We ran LDA on rhombohedral MoSTe in R3m, rhombohedral (under biaxial strain of -2.4% in the (0001) plane, other dimensions fixed) and found that its energy relative to the unstrained structure is 18.98 meV atom⁻¹ and its average in-plane stress (σxx + σyy)/2 (tensile > 0) is -6.340 GPa. When orthorhombic Cs2Pb2Cl3Br3 in Pmmm, orthorhombic (uniaxial [010] strain of +1.6%) is calculated with SevenNet-0 (machine-learned potential), the energy relative to the unstrained structure is 1.270 meV atom⁻¹ and the uniaxial stress (tension positive) is 0.617 GPa.